First-principles data

| formula | case | functional | remark | nearest-neighbour distance from adsorbate Mo to surface Mo [Å] | shortest C–Mo bond length between adsorbate and surface [Å] | shortest O–Mo bond length between adsorbate and surface [Å] | shortest N–Mo bond length between adsorbate and surface [Å] | longest Mo–C bond in the adsorbed species [Å] | longest carbon-carbon bond length in the adsorbate [Å] |
|---|---|---|---|---|---|---|---|---|---|
| MoCp(CO)2(NO) adsorbed on Mo(110) precovered with 9.1 CO per nm² | slab cell with a surface area of 1.75 nm² | rev-vdW-DF2 | an adsorbed state may be short-lived | 2.81 | 2.20 | 2.09 | 2.10 | 2.36 | 1.43 |